monoclinic NbFeTe3 (P2_1/m, #11); r2SCAN+rVV10; B/G ratio 1.34; speed of sound (longitudinal) 2.90 km s⁻¹; transverse sound velocity 1.77 km s⁻¹; average elastic wave velocity v_m 1.96 km s⁻¹; Debye temperature 195 K; glass limit of κ_lat 0.40 W/m-K
orthorhombic PtSiSb (Pbca, #61); r²SCAN; B/G ratio 1.58; speed of sound (longitudinal) 5.05 km s⁻¹; transverse sound velocity 2.96 km s⁻¹; average elastic wave velocity v_m 3.28 km s⁻¹; Debye temperature 363 K; glass limit of κ_lat 0.84 W/m-K
monoclinic ordered AgGa0.75Al0.25 (C2/m, #12); r²SCAN (remark: metallic, and in good metals electrons carry most of the heat); B/G ratio 5.60; speed of sound (longitudinal) 3.62 km s⁻¹; transverse sound velocity 1.38 km s⁻¹; average elastic wave velocity v_m 1.56 km s⁻¹; Debye temperature 181 K; glass limit of κ_lat 0.54 W/m-K
tetragonal AuTa8 (I4/mmm, #139); r²SCAN (remark: metallic, and in good metals electrons carry most of the heat); B/G ratio 2.72; speed of sound (longitudinal) 4.28 km s⁻¹; transverse sound velocity 2.13 km s⁻¹; average elastic wave velocity v_m 2.39 km s⁻¹; Debye temperature 272 K; glass limit of κ_lat 0.69 W/m-K